DFT results

Within r²SCAN, the Ag$_{2}$SiTe$_{3}$(010) surface (Imm2) (19.4 Å film) is found to have a work function of 4.82 eV.
Within HISS, the Ca$_{3}$La$_{2}$(11$\bar{2}$0) surface (R$\bar{3}$m) (3.7 Å film) is found to have a work function of 2.94 eV.
Within optPBE-vdW, the UBN(100) surface (Cmcm) (5.3 Å film) is found to have a work function of 3.61 eV.
Within r²SCAN, the MgAuSb(110) surface (F$\bar{4}$3m) (13.7 Å film) is found to have a work function of 3.99 eV.
Within HSE06, the (100) surface of RhAg2Zn5 (I4/mmm) (5.9 Å film) is found to have a work function of 4.22 eV.
Within r²SCAN, the (110) surface of W6Ag (C2/m) (8.1 Å film) is found to have a work function of 4.01 eV.
the BaMgAu(10$\bar{1}$0) surface (P$\bar{6}$2m) (14.0 Å film) was studied in rMS-RPBEl, where its work function equals 1.99 eV.
Within HSE06, a film, in (100) orientation, of Ge1 Mn2 Si1 Y1 (ca. 8 Å thick, outermost manganese exchanged for iron) (remark: doubtful) is found to have a work function of 3.97 eV.
Within HSE06, the Pd$_{2}$Au$_{6}$Al(110) surface (C2/m) (8.7 Å film) is found to have a work function of 4.72 eV.
the W$_{6}$Mo(110) surface (C2/m) (8.7 Å film) was studied in PBEsol, where its work function equals 4.65 eV.
the RuIrPd(11$\bar{2}$0) surface (P3m1) (5.4 Å film) was studied in PBEsol, where its work function equals 4.94 eV.
Within EV93, the (110) surface of Y2NiN2 (I4/mmm) (9.7 Å film) is found to have a work function of 2.31 eV.
Within PBEsol, a (100) film of TaWO$_{4}$ (about 8 Å thick ({001} on the underlying tetragonal axes)) is found to have a work function of 3.37 eV.
Within r²SCAN, a (0001) film of Ca3Mg4Y2 (about 10 Å thick (on the ordered crystal's own axes), with Ba for the outermost Ca) is found to have a work function of 1.78 eV.
Within r²SCAN, the PdNi$_{3}$B$_{2}$(110) surface (Fmm2) (5.6 Å film) is found to have a work function of 4.88 eV.
Within r²SCAN, the (110) surface of Y2CuGa (Fm-3m) (9.9 Å film) is found to have a work function of 3.50 eV.
Within r²SCAN, the (101) surface of AgAl4 (I4/mmm) (8.5 Å film) is found to have a work function of 3.95 eV.
Within HSEsol, a (110) film of Fe$_{4}$PtNi (about 8 Å thick (on the ordered crystal's own axes)) is found to have a work function of 4.91 eV.
The (010) surface of WP2 (C2/m) (6.3 Å film) was studied in optB88-vdW, where its work function equals 5.12 eV.
the CaNbB$_{4}$(11$\bar{2}$0) surface (P6/mmm) (7.7 Å film) was studied in r²SCAN, where its work function equals 3.47 eV.
Within optB88-vdW, the TiIr$_{2}$(010) surface (Cmmm) (11.8 Å film) is found to have a work function of 4.58 eV.
Within r²SCAN, the (010) surface of AuCuNi3Sn2 (Cm) (7.8 Å film) is found to have a work function of 4.63 eV.
Within HSE06, the Y$_{2}$Hf$_{2}$N$_{3}$(001) surface (C2/m) (10.9 Å film) is found to have a work function of 3.71 eV.
Within WC, the MnFe$_{3}$PtNi$_{3}$(110) surface (P4mm) (5.5 Å film) is found to have a work function of 4.53 eV.
Within optB86b-vdW, Sn-site Bi (Bi$_{Sn}$) in a sheet of TiNiSnS$_{3}$ (1 in 6) (remark: doubtful) is found to have a work function of 4.54 eV.
the Zr$_{6}$GeSb$_{2}$(10$\bar{1}$0) surface (P$\bar{6}$2m) (6.5 Å film) was studied in HSE06, where its work function equals 3.68 eV.
Within HSEsol, the Sc$_{4}$AsTe$_{3}$(100) surface (I4/mmm) (5.7 Å film) is found to have a work function of 3.50 eV.
Within mBEEF, the Hf$_{2}$AsP(11$\bar{2}$0) surface (R3m) (9.1 Å film) is found to have a work function of 4.11 eV.
the ScAuIn(11$\bar{2}$0) surface (P$\bar{6}$m2) (11.6 Å film) was studied in HISS, where its work function equals 4.29 eV.
the TiVS$_{3}$(010) surface (P2$_{1}$/m) (9.7 Å film) was studied in BEEF-vdW, where its work function equals 5.24 eV.
Within PBEsol, the (11-20) surface of Hf4AuZnN2 (P-6m2) (6.4 Å film) is found to have a work function of 3.39 eV.
Within TASK, the (101) surface of Y5GaAl4 (P4/mmm) (10.5 Å film) is found to have a work function of 3.05 eV.